compound  symmetry  system  functional  result
K2Sn4SeS7  P1  -  DFT-HSE06  calculated band-gap energy 2.57 eV
SnGeO2  Pc  +1% biaxial strain in the (010) plane, other dimensions held  rev-vdW-DF2  strong-absorption onset (α = 10 μm⁻¹) 2.943 eV; 589 nm reflectivity 23.43 %; refractive index at 589 nm 2.875; imaginary refractive index (589 nm) 0.048; refractive index at 193 nm 1.537; imaginary refractive index (193 nm) 1.212
Cd3Zn2Se2Te3  R3m  -  MACE-MPA-0+D3(BJ) (machine-learned potential)  average volume per atom 29.9 Å³/atom
CdRuNi2C  P4/mmm  +4.5% strain along [100], no Poisson relaxation  DFT-r2SCAN  average DOS within approximately ±0.2 eV of the Fermi level 0.439 states/eV per atom; σ_uniaxial (tensile > 0) 12.18 GPa